| Formula | Space group | Method | Re(ε) at 633 nm | Imaginary permittivity ε″ at 633 nm |
|---|---|---|---|---|
| Zn7Sr2Si | P-4m2 | DFT (r2SCAN) | -5.3 | 20 |
| cubic perovskite HgCsCl3 | - | r²SCAN+rVV10 | 4.7 | 0.83 |
| HfNbZn | Amm2 | DFT (r2SCAN) | 1.7 | 22 |
| Pt4Cd3Al | P4/mmm | DFT (r2SCAN) | -6.4 | 14 |